When the reaction AlCpI* → Al(Cp)* + I* on Al/Cu-terminated θ-CuAl2(101) is calculated with optB88-vdW//rev-vdW-DF2 (remark: the same calculation in rev-vdW-DF2 missed its lab check), the transition-state energy relative to the adsorbed reactant is 0.18 eV.
When a Rh substitutional (Rh_{W}) in W [Im-3m] is calculated with optB86b-vdW on r²SCAN geometries (remark: not checked against measurements), the dissolution energy of Rh, referenced to bulk Rh is 0.86 eV.
When In on Ti's site in TiTaN2 [I41/amd] (an ordered alloy) is calculated with r2SCAN, the q_Bader(In) is 1.74 e, the atomic magnetic moment of indium is 0 μ_B, the Ω_rel is 7.9 Å³ and the minimum In-N distance is 2.21 Å.
When the pre-reaction complex of the gas-phase insertion WOF4 + SiF2 → WO(SiF3)F3 (singlet spin state) is calculated with PBE0-D3(BJ)//ωB97X-D3(BJ) (remark: not checked against measurements), the enthalpy relative to the separated reactants at 298 K is -32.0 kJ/mol.